Compound; Symmetry; Method; Result
hexagonal YAuSb; P6_3/mmc, No. 194; DFT (r2SCAN); "interband imaginary permittivity ε″ at 3 eV 15; interband imaginary permittivity ε″ at 5 eV 8.2"
orthorhombic Sc6Co5Rh; Cmmm, No. 65; DFT (r2SCAN); volume 16 Å^3/atom